DFT results

When a two-dimensional crystal of orthorhombic ordered W0.5Mo0.5O3 [Pmc2_1, No. 26] (3-layer slab) is calculated with rVV10, the average nearest-neighbor distance is 1.791 Å, the out-of-plane distance between the outermost atoms is 20.67 Å and the average interlayer distance d is 7.129 Å.
We ran DFT-PBEsol on a (110)-oriented surface of cubic Li2RhGa [F-43m, No. 216] (6.3 Å thick layer) and found that its average nearest-neighbor distance is 2.486 Å, its film thickness measured between the outermost atomic centers is 5.261 Å and its shortest nearest-neighbor distance is 2.404 Å.
When a (10-10)-oriented surface of InN (indium nitride) (15.3 Å thick layer) is calculated with DFT-r2SCAN, the average nearest-neighbor distance is 2.122 Å, the film thickness measured between the outermost atomic centers is 13.30 Å and the shortest nearest-neighbor distance is 2.041 Å.
When the (110) surface of chalcopyrite CdGeP2 [I-42d] (8.1 Å film) is calculated with DFT-PBEsol, the average nearest-neighbor distance is 2.355 Å, the film thickness measured between the outermost atomic centers is 6.984 Å and the shortest nearest-neighbor distance is 2.233 Å.
When a (110)-oriented surface of AlSb (aluminum antimonide) (13.1 Å thick layer) is calculated with DFT-PBEsol, the average nearest-neighbor distance is 2.661 Å, the film thickness measured between the outermost atomic centers is 11.47 Å and the shortest nearest-neighbor distance is 2.645 Å.
We ran DFT-PBEsol on a (11-20)-oriented surface of hexagonal BaAu2 [P6/mmm, No. 191] (9.6 Å thick layer) and found that its average nearest-neighbor distance is 2.958 Å, its film thickness measured between the outermost atomic centers is 7.175 Å and its shortest nearest-neighbor distance is 2.735 Å.
We ran DFT-PBEsol on a (11-20)-oriented surface of rhombohedral PdNi [R-3m, No. 166] (8.0 Å thick layer) and found that its average nearest-neighbor distance is 2.486 Å, its film thickness measured between the outermost atomic centers is 6.694 Å and its shortest nearest-neighbor distance is 2.395 Å.
When a (110)-oriented surface of tetragonal MnFeCo2 [P4mm, No. 99] (5.1 Å thick layer) is calculated with DFT-PBEsol, the average nearest-neighbor distance is 2.402 Å, the film thickness measured between the outermost atomic centers is 4.022 Å and the shortest nearest-neighbor distance is 2.364 Å.
We ran DFT-PBEsol on a (010)-oriented surface of orthorhombic LaSbO4 (lanthanum orthoantimonate) [Pbcn, No. 60] (19.4 Å thick layer) and found that its average nearest-neighbor distance is 2.036 Å, its film thickness measured between the outermost atomic centers is 17.36 Å and its shortest nearest-neighbor distance is 1.925 Å.
We ran rev-vdW-DF2 on a two-dimensional crystal of orthorhombic PbBr2 (lead bromide) [Cmce, No. 64] (1 layer thick) and found that its average nearest-neighbor distance is 3.062 Å, its out-of-plane distance between the outermost atoms is 3.416 Å and its length of lattice vector a is 4.402 Å.
We ran DFT-PBEsol on a (001)-oriented surface of orthorhombic CoNi2Si6 [Immm, No. 71] (11.3 Å thick layer) and found that its average nearest-neighbor distance is 2.294 Å, its film thickness measured between the outermost atomic centers is 9.475 Å and its shortest nearest-neighbor distance is 2.250 Å.
We ran DFT (LDA) on the (010) surface of FeB-type TiSi [Pnma] (5.4 Å film) and found that its average nearest-neighbor distance is 2.415 Å, its film thickness measured between the outermost atomic centers is 3.830 Å and its shortest nearest-neighbor distance is 2.348 Å.
We ran DFT-PBEsol on the (010) surface of AgAl3 [R-3m] (4.3 Å film) and found that its average nearest-neighbor distance is 2.795 Å, its film thickness measured between the outermost atomic centers is 2.922 Å and its shortest nearest-neighbor distance is 2.765 Å.
We ran DFT-PBE on a (110)-oriented film of WGeSi (~12 Å thick, outermost Ge replaced by Ta) and found that its average nearest-neighbor distance is 2.585 Å, its out-of-plane distance between the outermost atoms is 9.858 Å and its distance from a substituted site to the nearest host atom in the film is 2.640 Å.
When the (11-20) surface of CuBi [P63/mmc] (6.5 Å film) is calculated with DFT-PBEsol, the average nearest-neighbor distance is 2.654 Å, the film thickness measured between the outermost atomic centers is 4.362 Å and the shortest nearest-neighbor distance is 2.545 Å.
We ran DFT-PBEsol on a (100)-oriented surface of orthorhombic ordered AlP0.6As0.4 [Imm2, No. 44] (7.9 Å thick layer) and found that its average nearest-neighbor distance is 2.357 Å, its film thickness measured between the outermost atomic centers is 6.519 Å and its shortest nearest-neighbor distance is 2.326 Å.
When a (100)-oriented surface of Cu2Sb-type manganese aluminum germanide (5.8 Å thick layer) is calculated with DFT-PBEsol, the average nearest-neighbor distance is 2.481 Å, the film thickness measured between the outermost atomic centers is 4.147 Å and the shortest nearest-neighbor distance is 2.436 Å.
When the (110) surface of GeSiO4 [I41md] (4.3 Å film) is calculated with DFT-PBEsol, the average nearest-neighbor distance is 1.752 Å, the film thickness measured between the outermost atomic centers is 4.028 Å and the shortest nearest-neighbor distance is 1.712 Å.
We ran DFT-PBEsol on a (100)-oriented surface of monoclinic ordered W0.6Mo0.4 [C2/m, No. 12] (3.5 Å thick layer) and found that its average nearest-neighbor distance is 2.468 Å, its film thickness measured between the outermost atomic centers is 2.110 Å and its shortest nearest-neighbor distance is 2.418 Å.
When a (10-10)-oriented surface of hexagonal CoSe (cobalt(II) selenide) [P6_3/mmc, No. 194] (6.2 Å thick layer) is calculated with DFT-PBEsol, the average nearest-neighbor distance is 2.353 Å, the film thickness measured between the outermost atomic centers is 4.966 Å and the shortest nearest-neighbor distance is 2.326 Å.
When a (100)-oriented film of K5Ba2Sb3 (ca. 9 Å thick, in the ordered crystal's own setting, outermost K sites occupied by Rb) is calculated with DFT-PBEsol, the average nearest-neighbor distance is 3.503 Å, the out-of-plane distance between the outermost atoms is 6.674 Å and the distance from a substituted site to the nearest host atom in the film is 3.637 Å.
We ran DFT-PBEsol on a two-dimensional crystal of ordered Hf0.75Zr0.25S3 and found that its average nearest-neighbor distance is 2.331 Å, its out-of-plane distance between the outermost atoms is 5.836 Å, its length of lattice vector a is 7.152 Å, its unit-cell edge length b is 10.10 Å, its mean separation ⟨d⟩ between zirconium and its 8 closest neighbors is 2.617 Å and its mean separation ⟨d⟩ between hafnium and its 8 closest neighbors is 2.600 Å.
When a (11-20)-oriented surface of trigonal CaAl2Si2 [P-3m1, No. 164] (4.1 Å thick layer) is calculated with DFT-PBEsol, the average nearest-neighbor distance is 2.557 Å, the film thickness measured between the outermost atomic centers is 2.432 Å and the shortest nearest-neighbor distance is 2.459 Å.
We ran DFT-PBEsol on a (110)-oriented surface of rock-salt lead telluride [Fm-3m, No. 225] (11.5 Å thick layer) and found that its average nearest-neighbor distance is 3.111 Å, its film thickness measured between the outermost atomic centers is 9.052 Å and its shortest nearest-neighbor distance is 3.058 Å.
We ran DFT-PBE on a (11-20)-oriented surface of trigonal K2PdC2 [P-3m1, No. 164] (5.2 Å thick layer) and found that its average nearest-neighbor distance is 2.021 Å, its film thickness measured between the outermost atomic centers is 3.249 Å and its shortest nearest-neighbor distance is 1.272 Å.
We ran DFT-PBE on a (001)-oriented film of TiSi2 (titanium disilicide) (~9 Å thick, outermost Ti replaced by Hf) and found that its average nearest-neighbor distance is 2.585 Å, its out-of-plane distance between the outermost atoms is 6.775 Å and its distance from a substituted site to the nearest host atom in the film is 2.707 Å.
When a (10-10)-oriented film of PtTe2 (platinum ditelluride) (~14 Å thick, outermost Te replaced by S) is calculated with DFT-PBE, the average nearest-neighbor distance is 2.607 Å, the out-of-plane distance between the outermost atoms is 11.90 Å and the distance from a substituted site to the nearest host atom in the film is 2.453 Å.
When a two-dimensional crystal of monoclinic Mo4SSeTe6 [Pm, No. 6] (1 layer thick) is calculated with PBE+D3(BJ), the average nearest-neighbor distance is 2.624 Å, the out-of-plane distance between the outermost atoms is 10.35 Å, the length of lattice vector a is 3.377 Å and the unit-cell edge length b is 6.192 Å.
When a (001)-oriented surface of orthorhombic PtSn4 [Ccce, No. 68] (6.4 Å thick layer) is calculated with DFT-PBEsol, the average nearest-neighbor distance is 2.642 Å, the film thickness measured between the outermost atomic centers is 5.051 Å and the shortest nearest-neighbor distance is 2.617 Å.
We ran DFT-PBE on a (010)-oriented surface of orthorhombic TaW [Cmmm, No. 65] (13.9 Å thick layer) and found that its average nearest-neighbor distance is 2.762 Å, its film thickness measured between the outermost atomic centers is 11.58 Å and its shortest nearest-neighbor distance is 2.701 Å.
We ran DFT-r2SCAN on a (11-20)-oriented surface of rhombohedral Zr2CN [R-3m, No. 166] (6.5 Å thick layer) and found that its average nearest-neighbor distance is 2.156 Å, its film thickness measured between the outermost atomic centers is 4.833 Å and its shortest nearest-neighbor distance is 2.144 Å.
We ran DFT-PBEsol on a (110)-oriented surface of cubic boron nitride (12.7 Å thick layer) and found that its average nearest-neighbor distance is 1.531 Å, its film thickness measured between the outermost atomic centers is 11.47 Å and its shortest nearest-neighbor distance is 1.454 Å.